A dilute Si solute in Cr (Im-3m) was studied in r²SCAN (remark: it replaces Cr), where its solution energy relative to the elemental solute equals -0.54 eV, its E_sol at the solubility limit equals 0.10 eV and its solute-induced volume change equals -6.8 Å³ per solute atom. The dilute limit of Mn doping in C11b moly disilicide was studied in r²SCAN (remark: it replaces Mo; with a chemical potential of -1.41 eV for the replaced atom), where its solution energy relative to the elemental solute equals -0.07 eV. The dilute limit of Ca doping in Al3Ni2La (Cmcm) was studied in r²SCAN (remark: it replaces La; with a chemical potential of -0.64 eV for the replaced atom), where its solution energy relative to the elemental solute equals 0.00 eV. Within r²SCAN, the dilute limit of Si doping in ScCoSr2AsO3 (P4/nmm) (remark: it replaces Sc; with a chemical potential of -4.69 eV for the replaced atom) is found to have a solution energy relative to the elemental solute of -2.28 eV. Within r²SCAN, a dilute Y solute in orthorhombic PtSi (Pnma) (remark: it replaces Si; with a chemical potential of -0.44 eV for the replaced atom) is found to have a solution energy relative to the elemental solute of -0.69 eV. Within r²SCAN, the dilute limit of Al doping in hexagonal yttrium disilicide (remark: it replaces Si; with a chemical potential of 0.0 eV for the replaced atom) is found to have a solution energy relative to the elemental solute of -0.22 eV. The dilute limit of Co doping in Ti4CN3 (Pm-3m) was studied in r²SCAN (remark: it replaces Ti; with a chemical potential of -2.13 eV for the replaced atom), where its solution energy relative to the elemental solute equals 1.71 eV. Within r2SCAN+rVV10, the dilute limit of Si doping in 3R graphite (carbon) (remark: it replaces C) is found to have a solution energy relative to the elemental solute of 4.15 eV, an E_sol at the solubility limit of 4.79 eV, a solute-induced volume change of 8.9 Å³ per solute atom and a maximum binding energy between the solute and a neighbouring vacancy of 7.08 eV. The dilute limit of Si doping in AlTi8C4 (I4/m) was studied in r²SCAN (remark: it replaces Al; with a chemical potential of -0.95 eV for the replaced atom), where its solution energy relative to the elemental solute equals -0.94 eV. Within r²SCAN, the dilute limit of Al doping in hcp erbium metal (remark: it replaces Er) is found to have a solution energy relative to the elemental solute of -0.19 eV, an E_sol at the solubility limit of 0.82 eV and a solute-induced volume change of -20.9 Å³ per solute atom. A dilute O-for-C substitution in rocksalt niobium(IV) carbide (Fm-3m) was studied in r²SCAN (remark: with a chemical potential of 0.0 eV for the replaced atom), where its solution energy relative to the elemental solute equals -3.20 eV. Within r²SCAN, the dilute limit of Mn doping in tetrapalladium sulfide (P-42_1c) (remark: it replaces Pd; with a chemical potential of -0.01 eV for the replaced atom) is found to have a solution energy relative to the elemental solute of -0.93 eV. The dilute limit of Si doping in NiAs-type platinum monobismuthide was studied in r²SCAN (remark: it replaces Bi; with a chemical potential of -0.56 eV for the replaced atom), where its solution energy relative to the elemental solute equals -0.70 eV. A dilute As solute in L10 CoPt (P4/mmm) was studied in r²SCAN (remark: it replaces Co; with a chemical potential of -0.1 eV for the replaced atom), where its solution energy relative to the elemental solute equals 0.14 eV. Within r²SCAN, a dilute Sr-for-Mo substitution in orthorhombic molybdenum hemicarbide (remark: with a chemical potential of -0.08 eV for the replaced atom) is found to have a solution energy relative to the elemental solute of 3.77 eV. The dilute limit of Nb doping in vanadium digermanide (P6_222) was studied in r²SCAN (remark: it replaces V; with a chemical potential of -0.67 eV for the replaced atom), where its solution energy relative to the elemental solute equals -1.11 eV.